compound	space group	system	experiment	method	remark	result
NbWSe4	-	isolated sheet	-	r²SCAN	-	density of states within about 0.2 eV of the Fermi level 0.513 states/eV per atom
Mn3Ni3Ge2	No. 38	-	-	PET-OMat-S (machine-learned potential)	-	volume 12 Å³/atom
2H-GaCuO2	-	-	-	GGA-PBEsol	-	lowest optical phonon at the zone centre (negative if imaginary) 52.15 cm⁻¹; mean electronic relative permittivity 6.046; long-wavelength refractive index (mean over directions) 2.459
PbPt2O3	No. 65	-	-	r²SCAN	-	theoretical band gap 0.0 eV
InVTe4	No. 187	AFM stacking of FM (0001) layers	-	PBE+D3(BJ)	-	net magnetic moment 0.0 μB/atom
Be2PI	P3m1	-	-	LDA	-	hole mass (harmonic mean over directions) 0.502 m_e; shear modulus (Hill average) 27.60 GPa; Young's modulus (Hill average) 69.47 GPa; elastic constant C11 153.1 GPa; elastic constant C12 48.20 GPa
WIrO6	No. 123	(100) in-plane biaxial strain of +0.5%	-	GGA-PBE	-	lattice constant c 3.809 Å; density 7.140 g/cm³; mean distance to the nearest neighbour 1.899 Å; shortest distance from Ir to its first shell of neighbours 1.897 Å; longest distance from Ir to its first shell of neighbours 1.904 Å; strain normal to the (100) plane -0.389 %
caesium oxide	No. 166	-	band gap 2.0 eV	LDA	-	theoretical band gap 0.4 eV
TlGaSeTe	No. 99	under 4 GPa pressure	-	LDA	-	density of states within about 0.2 eV of the Fermi level 0.413 states/eV per atom; mean Fermi velocity 7.897 10⁵ m/s
Sr2HfRuO6	No. 12	-	-	vdW-DF-C09	-	formation energy -2.9 eV/atom
PdPtTe2Se2	No. 10	-	-	PET-OMat-S (machine-learned potential)	-	formation energy -0.3 eV/atom
MoCo2Al	No. 123	in the unit cell of TiCo2Al	-	PW91	-	net magnetic moment 0.7 μB/atom
Ga3N2Sb	P3m1	+2.25% biaxial strain in the (0001) plane	-	rev-vdW-DF2	doubtful: the k-mesh, or the interpolation on it, may be too coarse	density of states within about 0.2 eV of the Fermi level 0.194 states/eV per atom
ordered W0.75Mo0.25Te0.25Se1.75	No. 6	(001) in-plane biaxial strain of +3%	-	r²SCAN	-	theoretical band gap 0.0 eV
Pt4Ni2CuAgAl8	Imm2	-	-	GGA-PBE	-	lattice constant a 6.056 Å; lattice constant b 6.139 Å; lattice constant c 12.17 Å; density 9.434 g/cm³; mean distance to the nearest neighbour 2.584 Å; shortest distance from Al to its first shell of neighbours 2.539 Å
Sr2Tl2NP	No. 47	-	-	GGA-PBE	-	formation energy -0.2 eV/atom